Computed values

[rev-vdW-DF2] solid Mg2(hmds)2(C4H9)2 (C4H9 has SMILES [CH2-]CCC), molecular crystal, space group C2/c, 2 formula units per primitive cell: mean Mg-C bond length = 2.124 Å, mean Mg-N bond length = 2.114 Å, mean bridged Mg-Mg distance = 2.914 Å, shortest intermolecular H-H contact = 2.20 Å, shortest intermolecular C-H contact = 2.91 Å, shortest intermolecular Si-H contact = 3.47 Å
[r2SCAN+rVV10] Eu-doped tetragonal (P42/nmc) HfO₂ with Eu on 18.8% of cation sites and compensating vacancies on 4.69% of O sites, fully relaxed, single Hf₂₆Eu₆O₆₁ SQS (remark: the tetragonal cell is distorted, and is tetragonal only on average; nearer to cubic than to tetragonal): volume per cation site = 34.01 Å³
[r2SCAN] amorphous In-Ga oxide (In:Ga = 2:1), O atom (bonded to 4 In; 3.55 Å from the defect) at an O vacancy holding one H (charge +1; as H on metal; the missing O was bonded to 1 In and 2 Ga; nearest metals In at 1.6 Å, Ga at 1.9 Å, Ga at 3.2 Å, In at 3.2 Å and Ga at 3.3 Å) (remark: such values missed their lab check; a learned potential made the glass; includes a lasting rearrangement of the glass): quadrupole coupling C_Q of ¹⁷O = 1.11 MHz, field-gradient asymmetry η = 0.53
[RPBE at r2SCAN's lattice] zinc-blende Si₀.₅Ge₀.₅ (space group F-43m), interstitial oxygen next to an antimony-for-silicon substitution (Oᵢ–Sb_Si), an ordered alloy, charge -1, Cs symmetry, local vibrational mode: the 3rd highest of 8, mostly of atoms other than the defect's O: harmonic wavenumber (64-site cell, one k-point) = 441 cm-1
[r2SCAN ΔSCF on HSE06 geometries] SiO₂/GaN(1-100) stack, Si atom (bonded to 3 O at 1.58 to 1.71 Å and 1 N at 1.82 Å; 2.7 Å from the defect's centre; 0.9 Å into the amorphous SiO2 from the interface) at an O vacancy (charge +2; 1.4 Å into the amorphous SiO2 from the interface) in a stack (remark: atoms' shifts narrowly missed their lab check; one small model of the interface; the frozen core made Si's shifts 12% too large in test molecules): core-level Si 2p binding-energy shift (relative to the mean line inside the amorphous SiO2 without the defect) = 0.41 eV
[ωB97M-V//ωB97X-D3(BJ)] gaseous SbCl3(SMe2), name: trichloro(dimethyl sulfide)antimony (remark: not checked against measurements): vertical ionization energy = 9.00 eV, adiabatic ionization energy (the cation is in loosely held pieces) = 8.35 eV, vertical electron affinity = 0.23 eV, adiabatic electron affinity = 1.70 eV, anion vertical detachment energy = 3.51 eV
[r2SCAN+rVV10] amorphous Si₃₆O₇₅H₆ cell representing SiO₂ with one OH per six silicon atoms, reaction Si-O + HBr → Si-Br + H-O of one molecule with one Si-O bond, one scissile bond of 1.64 Å selected for a low-lying transition state, with 4 O around the target Si and 2 Si around the leaving O, whose other bond is at 125° to it (remark: barely checked against measurements; the glass is a bond-switching model; probably about 0.2 eV too low, to judge by coupled cluster on molecules; the highest of 2 saddles; a higher saddle may lie on the way): transition-state energy (relative to the free gas and the empty glass) = 0.63 eV, activation barrier (from the molecule's lowest state beside the bond) = 1.13 eV
[PW6B95-D3(BJ)//ωB97X-D3(BJ)] pre-reaction complex of the gas-phase oxidative addition IrCl₃ + CH₃CH₂I → Ir(C₂H₅)Cl₃I, triplet electronic state (remark: not checked against measurements; strong spin-orbit coupling is left out): enthalpy at 298 K relative to the separated reactants = -109.6 kJ/mol
[DD-PBE0 on HSE06 geometries] monoclinic hafnia, niobium-for-hafnium substitution next to a calcium-for-hafnium substitution (Nb_Hf–Ca_Hf), charge 0, spin 1/2, about C1 symmetry, nucleus: O with 2 Hf at 2.09 to 2.21 Å and 1 Ca at 2.27 Å, with the most spin (remark: this charge is never the stable one): isotropic ¹⁷O hyperfine coupling a = -40.6 MHz, axial ¹⁷O hyperfine coupling b (A∥ = a + 2b) = -122 MHz, quadrupole coupling eQVzz/h of ¹⁷O = -14.8 MHz, net spin on the atom (in its Voronoi cell) = 0.827 electrons
[RPBE molecular dynamics] aluminum arsenide (space group F-43m), recoiling As atom, T = 0 K, 144 atoms, CN = 4 (Al), initial velocity along [0.17 -1 0.01], 48° off the PKA→bonded neighbor vector, impact parameter b = 1.6 Å to Al 4.4 Å ahead (remark: not checked against measurements): threshold displacement energy (for any lasting damage) = 13.7 eV
[ωB97X-D3(BJ)] gaseous RhH(CH2CHCH2)F(CO): dipole moment = 5.01 D
[HISS + transition-state theory with a kT/h prefactor] N vacancy near the interface of Si₃N₄ on the polar faces of Al₀.₂₅Ga₀.₇₅N, 1.5 Å into the amorphous Si3N4 from interface 1, the metal face, (0001), of Al0.25Ga0.75N against Si3N4, total charge +1, reaction: the N vacancy + H2 → 2 H on its cations (remark: one path at one site in one model; the bonds that change differ from those named; not checked against measurements): log10 of the zero-point-corrected forward rate per second (at 125 °C) = 4.5, log10 of the zero-point-corrected forward rate per second (at 400 °C) = 8.1, log10 of the zero-point-corrected reverse rate per second (at 125 °C) = 0.2, log10 of the zero-point-corrected reverse rate per second (at 400 °C) = 5.6
[RPBE//rev-vdW-DF2] conversion of adsorbed Mo((CH₃)₃CN)2(N(CH₃)₂)2 into Mo((CH₃)₃CN)2(CH₃NCH₂)(N(CH₃)₂) and an H atom, both adsorbed, on molybdenum (321) precovered by 16.2 B atoms per square nanometre, 1.67 nm² of surface per periodic cell (remark: the barrier may be far too high, as the path may not begin at the reactant's lowest pose; only an estimate, as no saddle converged): energy of the transition state relative to the gas-phase reactant = 0.85 eV
[rev-vdW-DF2] clean Si(111)-(2×2) adatom surface, band of the symmetric Si-Cl stretch of Cl bonded to Si (mixed with the Si-Si stretch of SiH bonded to two Cl and Si; one mode per cell) at the reacting site after the step SiH2Cl2(g) → SiHCl2* + H* (at an adatom and the nearest rest atom (bare Si and bare Si)), cell covering 1.5 square nanometres (remark: the product may have lower forms): mean length of the stretching bonds = 2.074 Å
[PBEsol on rescaled r2SCAN geometries] copper dialuminide (space group I4/mcm), free-standing 1.1 nm thick (100) film, 11-layer slab, Al-terminated on both sides, outermost Al–Al interlayer spacing 1.09 Å before relaxation, ordered Cl adlayer on the top surface at 3.5 atoms/nm² (remark: partly reconstructed from the ideal cut): density of states at the Fermi level (per atom of the conductor) = 0.356 states/(eV atom)
[PBEsol] β-Si₃N₄(0001) with NH₂ and NH coverages of 6.0 and 6.0 nm⁻², band of the antisymmetric N-H stretch of weakly hydrogen-bonded NH2 bonded to Hf and Si (one mode per cell) at the reacting site after the step N-H* + HfCl4 → N-HfCl3* + HCl, cell covering 1.5 square nanometres (remark: the product may have lower forms): mean length of the stretching bonds = 1.025 Å
[ωB97M-V/C-PCM//B3LYP-D4] aqueous cleavage of the Si-H bond of SiH(CH3)2-H (a cluster model of hydrogen-rich SiC or SiCO) by HF, 1 M etchant, +3 explicit H2O, direct reaction, no adduct formed (remark: this method missed its lab check; the change with temperature is unreliable): log10 of the Eyring rate per bond in s⁻¹ (80 °C, 1 mol/L of etchant) = -5.7
[LC-ωPBE-D3(BJ)/SMD//B3LYP-D4] the aqueous cleavage of the Si-Si bond of SiH3-SiH3 (a cluster model of silicon) by HF2⁻, 6 further explicit waters, etchant at 1 mol/L, direct path with no adduct (remark: this method missed its lab check): Gibbs energy barrier at 25 °C (largest rise from the reactants or any minimum reached first) = 112.5 kJ/mol, log10 of the Eyring rate per bond in s⁻¹ (25 °C, 1 mol/L of etchant) = -6.9
[B3LYP-D4/C-PCM] the first transition state in the aqueous cleavage of the Ga-P bond of Ga(OH)2(H2O)-PH2 (a cluster model of GaP) by H3PO4, 4 further explicit waters, etchant at 1 mol/L, a path on which the metal first binds the new group; at this point: Ga-O forms: Ga-P distance (bond to the leaving group) = 2.318 Å, magnitude of the imaginary frequency = 89 cm-1, Ga-O distance (forming bond) = 2.596 Å, angle between the forming bond and the bond to the leaving group = 85 degrees
[r2SCAN+rVV10] Pca2₁ Hf₀.₅Zr₀.₅O₂ with 6.25% Al on cation sites and 3.12% F on anion sites, fully relaxed, single Hf₁₅Zr₁₅Al₂O₆₂F₂ SQS: mean Bader charge of Al = 2.60 e, mean Bader charge of Hf = 2.73 e, mean Bader charge of Zr = 2.69 e, mean Bader charge of O = -1.37 e, mean Bader charge of F = -0.87 e
[r2SCAN] amorphous indium gallium zinc oxide with an atomic ratio of In:Ga:Zn = 5:1:6, O atom (bonded to 3 In and 1 Zn; 2.98 Å from the defect) at an O vacancy with one H 3.3 Å away (charge -1; as H on metal; the missing O was bonded to 2 In and 2 Zn; the metals nearest to the vacant site are In at 1.6 Å, Zn at 1.8 Å, Zn at 2.0 Å, Zn at 2.3 Å and Zn at 3.6 Å) (remark: not checked against measurements; a learned potential made the glass; it may ionize in a larger cell; metals trap two of the electrons, and in HSE06 such forms are almost never as stable as charge +1; without the cell's charged background, about 0.2 eV higher per unit of positive charge; with the core hole its sign may differ): initial-state O 1s binding-energy shift (relative to its element's mean in the defect-free film) = 0.24 eV, initial-state O 1s binding-energy shift (relative to the same atom without the defect) = 0.06 eV
[RPBE on r2SCAN geometries] titanium diboride (space group P6/mmm), germanium hopping between interstitial positions (remark: not checked against measurements; may not be converged with the cell's size): solution energy at the highest saddle (against bulk Ge) = 13.00 eV
[r2SCAN] 4H-SiC (space group P63mc), Mg on Si's site next to Sc on Si's site, in its lowest form at each charge (remark: the spin is unsure; not checked against measurements): lowest principal value of the elastic dipole (positive if it expands the crystal) (charge +1, Fermi level at the valence band top) = 15.3 eV, middle principal value of the elastic dipole (positive if it expands the crystal) (charge +1, Fermi level at the valence band top) = 27.6 eV, highest principal value of the elastic dipole (positive if it expands the crystal) (charge +1, Fermi level at the valence band top) = 28.4 eV
[RPBE] isolated Mn adatom on Ni(111) at an A step (square microfacet) (remark: the same calculation in r2SCAN+rVV10 missed its lab check on metal adatoms): adsorption energy at the step's foot, from the free atom (negative if bound) = -3.583 eV
[ωB97X-D3(BJ)] the gas-phase oxidative addition MoHCp(CO)2 + SiH2Cl2 → MoH2(SiHCl2)Cp(CO)2 (remark: the bond is only partly broken in the product): Hirshfeld charge on the Mo in the product = 0.29 e
[r2SCAN+rVV10] amorphous SiO₂ with a surface OH density of 4.1 nm⁻², band of the symmetric Si-Cl stretch of Cl bonded to Si (one mode per cell) at the reacting site after the step O-H* + SiHCl3 → O-SiHCl2* + HCl, cell covering 1.5 square nanometres (remark: not checked against measurements; one small patch, and a learned potential made the glass; the product may have lower forms; less sure, as it couples to atoms that were held): infrared intensity (per cell, field normal to the surface) = 0.1 km/mol
[BEEF-vdW on rescaled rev-vdW-DF2 geometries] Si-terminated NbSi₂(10-12) surface with one Si atom at 0.4 Å depth replaced by Nb (remark: the same calculation in rev-vdW-DF2 missed its lab check on pure metals): substitution energy (Nb taken from solid Nb, Si returned to solid Si) = 1.54 eV, segregation energy (from the like site 4.1 Å deep, negative if this site is favored) = -0.32 eV
[ωB97X-D3(BJ)] protolysis of Rh(EtCp)(CO)2 with HCOOH in the gas phase, yielding Rh(HCOO)(CO)₂ + EtCpH, EtCpH: 1-ethylcyclopentadiene: Rh-C distance (reacting bond in the first reactant) = 2.22 Å, Rh-C Mayer bond order (reacting bond in the first reactant) = 1.67, Hirshfeld charge on the Rh in the first reactant = 0.21 e, H-O distance (reacting bond in the second reactant) = 0.97 Å, H-O Mayer bond order (reacting bond in the second reactant) = 0.95
[HISS] bixbyite indium(III) oxide, interstitial hydrogen next to a carbon-for-oxygen substitution (Hᵢ–C_O), net spin moment: 1 μB for charge +2, 0 μB for charge +1 (remark: it has rearranged away from the named sites; one charge is never the lowest (negative U); such values missed their lab check): vertical photoionization energy (electron release from charge +1) = 2.00 eV
[DD-PBE0 on HSE06 geometries] monoclinic zirconium dioxide (space group P2₁/c), tantalum-for-zirconium substitution next to a scandium-for-zirconium substitution (Ta_Zr–Sc_Zr), charge -1, spin 1/2, about C1 symmetry, nucleus: Ta with 7 O at 2.02 to 2.24 Å, part of the defect and with the most spin: net spin on the atom (in its Voronoi cell) = 0.635 electrons
[rev-vdW-DF2] H transfer to the surface (SiH₄* → SiH₃* + H*) on the Si-terminated (112) slab of tetragonal MoSi₂ with a preadsorbed F layer of 9.7 atoms nm⁻², 1.24 nm² of surface per periodic cell (remark: not checked against measurements; the surface itself rearranges; may include a further rebuilding of the surface): reaction energy (each species adsorbed separately) = -0.01 eV
[r2SCAN+rVV10//rev-vdW-DF2] reaction WBr₅* + Si* → WBr₄* + SiBr* on Si-terminated tetragonal WSi₂(112) precovered with 14.5 Si per nm², 1.24 nm² of surface per periodic cell (remark: the same calculation in rev-vdW-DF2 missed its lab check on clean surfaces' barriers; it may split as it lands; the surface itself rearranges; the search may have missed a lower arrangement of the layer; only an estimate, as no saddle converged): activation barrier from the separately adsorbed reactants = 1.53 eV